As1 Ta1 Te1 in #71 / vdW-DF3-opt1 / mean density of states in a window of roughly ±0.2 eV centred on EF 0.526 states/eV per atom
Ge2 Hf1 Se2 Te2 in #12 / r²SCAN+rVV10 / mean density of states in a window of roughly ±0.2 eV centred on EF 0.046 states/eV per atom
Cr1 Cu2 Se4 Si1 in #121 / LDA / mean density of states in a window of roughly ±0.2 eV centred on EF 0.316 states/eV per atom / spin polarisation in the vicinity of the Fermi level 100 % / largest on-site spin moment 3.965 μB
oP10-FeB4, ε_[010] = +1%, uniaxial / WC / mean density of states in a window of roughly ±0.2 eV centred on EF 0.366 states/eV per atom
Ge2 Zr1 in #139 / HSE06 / mean density of states in a window of roughly ±0.2 eV centred on EF 0.655 states/eV per atom / Fermi-surface average of vF 5.978 10⁵ m/s
cubic perovskite BaRuO3 in Pm-3m / PBEsol / mean density of states in a window of roughly ±0.2 eV centred on EF 0.610 states/eV per atom / spin polarisation in the vicinity of the Fermi level 4.66 % / largest on-site spin moment 0.986 μB
InSc3N3Sb in P3m1 / HSE06 / mean density of states in a window of roughly ±0.2 eV centred on EF 0.208 states/eV per atom
As3 Ga2 In2 N1 in #156 / r²SCAN-L / mean density of states in a window of roughly ±0.2 eV centred on EF 0.136 states/eV per atom
Cu5Sn in R32 / PBEsol / mean density of states in a window of roughly ±0.2 eV centred on EF 0.279 states/eV per atom
PdHF6 in C2/m / rMS-RPBEl / mean density of states in a window of roughly ±0.2 eV centred on EF 0.639 states/eV per atom
C1 N1 Nb1 V1 in #12, under 6 GPa pressure / PBEsol / mean density of states in a window of roughly ±0.2 eV centred on EF 0.391 states/eV per atom
TiRh2Al in P4/mmm / optB88-vdW / mean density of states in a window of roughly ±0.2 eV centred on EF 0.763 states/eV per atom / Fermi-surface average of vF 2.993 10⁵ m/s
Mn2Co4AlGe in P4/mmm, -1.5% uniaxial strain along [001] / r2SCAN / mean density of states in a window of roughly ±0.2 eV centred on EF 0.431 states/eV per atom / spin polarisation in the vicinity of the Fermi level 62.74 % / largest on-site spin moment 3.096 μB / energy relative to the unstrained structure 1.608 meV per atom / applied uniaxial stress (σ > 0 for tension) -2.875 GPa
Mo1 Nb1 S6 Sn1 in #156 / HSE06 / mean density of states in a window of roughly ±0.2 eV centred on EF 0.244 states/eV per atom
1T-VSe2, under 1 GPa pressure / r²SCAN+D3(BJ) / mean density of states in a window of roughly ±0.2 eV centred on EF 0.519 states/eV per atom / Fermi-surface average of vF 1.796 10⁵ m/s / spin polarisation in the vicinity of the Fermi level 82.36 % / largest on-site spin moment 1.308 μB
Al3 Ge1 Ir1 Sn1 Y3 in #174, ε_[11-20] = -1.5%, uniaxial / HSE06 / mean density of states in a window of roughly ±0.2 eV centred on EF 0.203 states/eV per atom / energy relative to the unstrained structure 1.940 meV per atom / applied uniaxial stress (σ > 0 for tension) -2.093 GPa
Al2 Pt5 U1 in #139 / PBEsol+SOC / mean density of states in a window of roughly ±0.2 eV centred on EF 1.045 states/eV per atom / largest on-site spin moment 1.485 μB / maximum magnitude of the site-projected orbital moment 2.071 μB
Ag1 Co3 Cu2 in #156 / r²SCAN+rVV10 / mean density of states in a window of roughly ±0.2 eV centred on EF 0.541 states/eV per atom / spin polarisation in the vicinity of the Fermi level -50.40 % / largest on-site spin moment 1.964 μB
Sn1 Ti3 in #59 / PBEsol / mean density of states in a window of roughly ±0.2 eV centred on EF 1.095 states/eV per atom
BaMnSb in P4/nmm / LDA (remark: not the ground state) / mean density of states in a window of roughly ±0.2 eV centred on EF 0.949 states/eV per atom / spin polarisation in the vicinity of the Fermi level -58.59 % / largest on-site spin moment 3.262 μB / volumetric magnetocrystalline anisotropy Kmc (positive for easy axis, negative for easy plane) 0.183 MJ/m³ / orbital magnetic moment μL of the most magnetic species 0.057 μB
Dy2CuGa in P4/mmm, -2.25% uniaxial strain along [001] / PBEsol+SOC (remark: not the ground state) / mean density of states in a window of roughly ±0.2 eV centred on EF 3.977 states/eV per atom / largest on-site spin moment 4.506 μB / maximum magnitude of the site-projected orbital moment 3.237 μB
Li7Cu in Cmmm, on the lattice of Ag7Cu / r2SCAN / mean density of states in a window of roughly ±0.2 eV centred on EF 0.388 states/eV per atom / G_VRH 6.12 GPa / polycrystalline Young's modulus (Hill) 16.79 GPa / Poisson's ratio (Hill) 0.371 / polycrystalline longitudinal elastic wave velocity vl 4.616 km s⁻¹ / S-wave velocity of the polycrystalline material 2.089 km s⁻¹
Ga1 Mg4 Sn5 in #123, ε_[110] = +1%, uniaxial / r2SCAN / mean density of states in a window of roughly ±0.2 eV centred on EF 0.406 states/eV per atom / energy relative to the unstrained structure 0.214 meV per atom / applied uniaxial stress (σ > 0 for tension) 0.253 GPa
B2 CoGa in Pm-3m, at 5 GPa / WC / mean density of states in a window of roughly ±0.2 eV centred on EF 0.690 states/eV per atom / Fermi-surface average of vF 2.662 10⁵ m/s